First-principles data

[HSE06 on r2SCAN geometries] a-In-Zn-O (cation ratio In:Zn = 5:1), In atom (bonded to 5 O and 1 H; to 5 O without the defect; 2.18 Å from the defect) at an O vacancy with one H 2.8 Å away (charge -1; as H on metal; the missing O was bonded to 3 In; the metals nearest to the vacant site are In at 1.5 Å, In at 1.9 Å, In at 2.3 Å, In at 2.8 Å and In at 3.4 Å) (remark: such values missed their lab check, which had only other elements; a learned potential made the glass; metals trap two of the electrons, and in HSE06 such forms are almost never as stable as charge +1): C_Q(¹¹⁵In) = 203 MHz
[HSE06 on r2SCAN geometries] a-In-Ga-O (cation ratio In:Ga = 2:1), In atom (bonded to 6 O at 2.09 to 2.58 Å), quenched structure 6, no defects (remark: such values missed their lab check, which had only other elements; a learned potential made the glass): C_Q(¹¹⁵In) = 260 MHz